DFT results

Crystal & Space group & System & Theory & Remark & Result \\
\hline
interstitial H near the SiO$_2$/Si(111) interface & - & 9.0 Å into Si from interface 2, 2 Si bonds at q = +1, 1 Si bonds at q = -1 & hybrid DFT (HSE06) & one site in one model; a metastable level; this method missed its lab check & vertical CTL (0 → +1) referenced to the Si VBM 0.91 eV; ionic relaxation energy in charge state +1 after a vertical transition from charge state 0 0.07 eV; ΔQ (+1/0) 1.0 amu^½ Å \\
freestanding (011)-oriented ZrO$_2$ thin film 8 cation layers thick, cut from the ferroelectric orthorhombic Pca2_1 phase & - & polar along c, each face carrying 2 × 2 F in place of 2 O per 38 Å² & r2SCAN+rVV10 & not checked against measurements; it may have no barrier to the lower form; only metastable & mean bond length of F bound to 1 cation (at the polarization's positive face) 1.89 Å; mean Bader charge of F bound to 1 cation (at the polarization's positive face) -0.66 e; mean bond length of fluorine with 2 cation neighbours on the positively polarised face 2.16 Å; average Bader charge of 2-fold coordinated F on the positive polar surface -0.79 e; mean bond length of fluorine with 3 cation neighbours on the positively polarised face 2.26 Å; average Bader charge of 3-fold coordinated F on the positive polar surface -0.78 e \\
bare W(110) & - & reaction MoO2Cl2 → MoO2Cl2* (between the inhibitors) at a full inhibitor layer of acetylacetone (enol) (bound by Hacac → C5H7O2* + ½ H2; 2.7 per nm²), 1.48 nm² cell, gas at 10 Pa & transition-state theory on r2SCAN+rVV10 & not checked against measurements; from a constrained structure, not a true saddle; the top may be a constrained point on the way into the layer; with estimated vibrations & log10 of the net turnover frequency in s⁻¹ at 250 °C, neglecting competing reactions 0.7; log10 of the net turnover frequency in s⁻¹ at 400 °C, neglecting competing reactions 0.4; log10 of the net turnover frequency in s⁻¹ at 550 °C, neglecting competing reactions 0.3 \\
pseudomorphic Ag on Au(111) & - & 2 monolayers & r2SCAN+rVV10 & - & electron work function 4.49 eV; minimum interatomic distance between the first monolayer and substrate Au 2.88 Å; first-layer Bader charge per atom 0.11 e; layer-resolved Hirshfeld spin moment per atom of the top layer, absolute value 0.00 Bohr magnetons; d-band center of the top layer relative to the Fermi level -4.38 eV \\
a-SiO$_2$ (1 OH per 6 Si, Si$_{36}$O$_{75}$H$_6$ supercell) & - & one N2 molecule, lowest-energy interstitial site of one cell, centre 3.21 Å from the nearest pristine host atom, shortest contact with the host N···O 3.01 Å & r2SCAN+rVV10 & not checked against measurements; the glass is a bond-switching model & binding energy of the dissolved species in the host (free gas as zero, negative if bound) -0.29 eV; zero-point energy correction to the solution energy 0.02 eV \\
amorphous In-Ga-Zn oxide (In:Ga:Zn = 5:1:3) & - & O atom (bonded to 2 In and 2 Zn; 3.26 Å from the defect) at interstitial H (charge -1; as a hydroxyl; nearest metals Zn at 2.4 Å, In at 2.5 Å, In at 2.6 Å, In at 2.9 Å and In at 3.1 Å) & DFT (r2SCAN) & such values missed their lab check; a learned potential made the glass; it may ionize in a larger cell; metals trap two of the electrons, and in HSE06 such forms are almost never as stable as charge +1; includes a lasting rearrangement of the glass & electric quadrupole coupling constant C_Q of the O-17 nucleus 3.21 MHz; asymmetry parameter η of the electric field gradient tensor 0.88 \\
F at an interstitial site in amorphous In-Ga-Zn oxide (In:Ga:Zn = 1:3:2 at. ratio) & - & site of a twofold-coordinated fluoride anion at charge -1, F–Ga and F–Zn distances of 2.01 and 2.10 Å respectively, Fermi energy at the conduction band edge, with respect to ½F$_2$ & HISS & a learned potential made the glass; not checked against measurements; one site in one model & defect formation energy, q = -1 -3.70 eV \\
bare Ru(0001) surface & - & surface Ru atom (bonded to 9 Ru, and to S of the adsorbate; 0.1 Å above the adsorbate-free surface's top heavy atom; one of 2 alike) beside intact adsorbed MeSH, θ = 0.99 nm⁻² & RPBE ΔSCF on r2SCAN+rVV10 geometries & its lab check passed, but had no case like this; at best metastable, as a reacted form is lower & Ru 3d5/2 core-level binding energy (CLBE, Fermi-level reference, aligned to one measured peak) 279.76 eV; Ru 3d5/2 CLS relative to the substrate component -0.23 eV \\
bare TiN(100) & - & ordered monolayer of the thiol C2H6S (R-SH → RS* + ½ H2, R = ethyl) & optB88-vdW on rev-vdW-DF2 geometries & not checked against measurements; a small difference, which magnifies errors & differential reaction energy per molecule from 3.20 to 3.74 molecules/nm² (negative = favorable) -1.3 eV; differential reaction energy per molecule from 3.74 to 4.48 molecules/nm² (negative = favorable) -1.5 eV \\
polar o-Hf$_{0.5}$Zr$_{0.5}$O$_2$ with 12.5% of the cations replaced by Dy and 3.12% of the O sites left vacant as compensation & - & zero stress, single Hf$_{14}$Zr$_{14}$Dy$_4$O$_{62}$ SQS, single domain, axis 1 ∥ long axis, axis 3 ∥ P (fluorite reference) & DFT (r2SCAN) & not checked against measurements & stiffness coefficient C44 74 GPa; stiffness coefficient C55 58 GPa; stiffness coefficient C66 97 GPa \\
bare Rh(111) surface & - & O atom (bonded to C; one of 2 alike) of intact adsorbed CoCp(CO)2, θ = 1.01 nm⁻² & RPBE ΔSCF on r2SCAN+rVV10 geometries & not checked against measurements; at best metastable, as a reacted form is lower & core-level O 1s binding-energy shift (relative to O bonded to C in gaseous CoCp(CO)2, after adding the adsorbate-free surface's work function) -2.80 eV \\
dried non-crystalline SiO$_2$ featuring exposed, strained Si sites and free OH groups at an areal density of 1.4 nm⁻² & - & reaction C4H9S* → C4H8 + SH* at a full inhibitor layer of butanethiol (bound by BuSH → C4H9S* + H*; 0.7 per nm²), 1.45 nm² surface unit cell & transition-state theory on optB88-vdW//r2SCAN+rVV10 & r2SCAN+rVV10 missed its lab check on layers' densities and losses; one patch of a glass that a learned potential made; the slab has a lower form & Arrhenius E$_a$ of the forward reaction at 250 °C 2.20 eV; log10 of the forward reaction rate constant in s⁻¹, T = 250 °C -6.8; common logarithm of the rate coefficient for the reverse process (per second) at 250 °C -2.3; log10 of the rate coefficient for desorption of the gaseous product in s⁻¹ at 250 °C 11.6 \\
gas-phase dissociation Mo(allyl)2⁻ → Mo(allyl) + allyl⁻ & - & - & ωB97M-V//ωB97X-D3(BJ) & not checked against measurements; a ground state's spin is unsure & dissociation energy at 0 K 3.51 eV \\
amorphous InGaZnO4 (cooled at 3 K/ps) & - & O atom (bonded to 1 In, 1 Ga and 1 Zn; 2.91 Å from the defect) at an O vacancy (charge +2; the missing O was bonded to 1 In, 1 Ga and 2 Zn; nearest metals Zn at 2.1 Å, Zn at 2.3 Å, In at 2.5 Å, Zn at 3.0 Å and Ga at 3.1 Å) & HSE06 on r2SCAN geometries & such values missed their lab check; a learned potential made the glass; includes a lasting rearrangement of the glass & electric quadrupole coupling constant C_Q of the O-17 nucleus 5.85 MHz \\
Langmuir–Hinshelwood step H$_2$* + F* → HF* + H* on the (110) surface of Mo precovered with 10.7 F per nm² & - & 1.12 nm² surface supercell & RPBE//rev-vdW-DF2 & not checked against measurements; an adsorbed state may be short-lived; the layer rearranges into a higher form than its reference, and a lower one may exist; the layer has a lower arrangement that the search missed & ΔE$_{rxn}$ (species adsorbed separately) 0.26 eV \\
monolayer PtSe$_2$ on monolayer HfSe$_2$ (parallel, AbC AbC → AbC BcA sliding) & - & stacking order: bottom → top, anions: uppercase, in-plane lattices: strained to match & rev-vdW-DF2 & not checked against measurements; sensitive to the choice of valence shells & interlayer binding energy (in AbC AbC stacking) 20.81 meV/Å²; sliding barrier (out of AbC AbC stacking) 37.09 meV per unit cell; sliding barrier per area (out of AbC AbC stacking) 3.090 meV/Å²; sliding barrier (out of AbC BcA stacking) 6.38 meV per unit cell; peak interlayer shear stress (out of AbC AbC stacking) 627 MPa \\
a shorted capacitor of polar (Pca21) Hf0.5Zr0.5O2 (001) on Ti-ended TiN(111) and under W(110) & - & 8 cation planes thick, ordered alloy, rock-salt TiN and bcc W strained to fit the film, abrupt single-domain model, polarization counted from cubic fluorite, polarized away from the top interface & r2SCAN+rVV10 & not checked against measurements; the film became distorted at an interface & out-of-plane polarization change ΔP$_z$ from cubic fluorite to the film-center structure at zero field 44.9 μC cm⁻²; electric displacement field at the center of the film 42.6 μC cm⁻²; mid-film strain along the film normal, referenced to bulk with identical in-plane lattice constants 0.3 %; average out-of-plane polar cation–anion displacement in the bulk 0.29 Å \\
O3 adsorbed on bare Cu(111) & - & coverage 1.14 per nm², intact & vdW-DF2 & at best metastable, as a reacted form is lower in r2SCAN+rVV10 & shortest interfacial O-Cu bond, adsorbate O to substrate Cu 1.99 Å \\
substitutional F at the O site in a-InGaZnO with In:Ga:Zn = 10:1:1 & - & on a threefold-coordinated O site with In neighbors at 2.07, 2.10 and 2.16 Å in the pristine host & hybrid DFT (HSE06) & a learned potential made the glass; not checked against measurements; one site in one model; the ion has left its site, so it's more like an interstitial near a neutral vacancy & E$_c$ − ε(+1/-1) -1.17 eV \\
transition state of the gas-phase protolysis Rh(acac)(cod) + HCOOH → Rh(HCOO)(cod) + Hacac & - & singlet path; Hacac: acetylacetone (enol), acac: acetylacetonate, cod: 1,5-cyclooctadiene & ωB97X-D3(BJ) & - & r(H–O) for the bond being formed 1.21 Å; Mayer bond order of the developing hydrogen–oxygen bond 0.49 \\
the aqueous cleavage of the In-O bond of In(OH)2(H2O)-OZn(OH)(H2O)2 (a cluster model of an oxide of In, Ga, Zn or Sn, such as IGZO or ITO) by HCl & - & 3 further explicit waters, etchant at 1 mol/L, its parts already together, a path on which the metal first binds the new group & ωB97M-V/SMD//B3LYP-D4 & this method missed its lab check; includes the metal's uptake of water; the metal may hold too few waters; forms with a further bridge, which can be much lower, were left out & ΔG(separated reactants → product complex) at 25 °C -56.2 kJ/mol \\
orthorhombic TiSi$_2$ & Fddd, No. 70 & C in an interstitial position (C$_{i}$), lowest-energy site, C coordinated by 4 Si & DFT (r2SCAN) & - & lowest of the three local vibrational mode energies of C (host atoms fixed) 42 meV; C vibrational energy ħω (middle of three modes, frozen host lattice) 64 meV; ħω_max of the three C modes (fixed host) 69 meV \\
TiO$_2$:Al (rutile, 2 Al_Ti + 1 V_O in 16 f.u.) & - & lowest-energy configuration found, (101) film under +1% biaxial strain, space group P1, ideal rutile axes, single domain, 0 K, constant strain & r2SCAN+rVV10 with PBEsol's Born charges and ε∞ & this method missed its lab check; the rutile cell can't hold a distortion that may lower it; for one orientation of the dopants; seems to include a switch that may be irreversible; the cell is polar, so this may be a frozen ferroelectric's response; r2SCAN+rVV10 missed a lab check of how strain shifts anatase's soft mode; undoped rutile TiO2 comes out much too soft & induced polarization along the film normal at E = 1 MV/cm (softer bias polarity) 23.17 μC cm⁻²; out-of-plane W$_{st}$ at 1 MV/cm (softer field polarity) 5.31 J/cm³ \\
InN & P63mc & Te on N's site at the I1 stacking fault on (0001), charge +1 & HSE06 on r2SCAN geometries & not checked against measurements & dopant segregation energy at the site closest to the fault plane, taken from the side of the polar fault with the lower dopant energy, negative values meaning segregation is favored -0.046 eV; minimum segregation energy over sites near the planar fault, for the side of the polar fault on which the defect has the lower energy, negative if bound to the fault -0.070 eV \\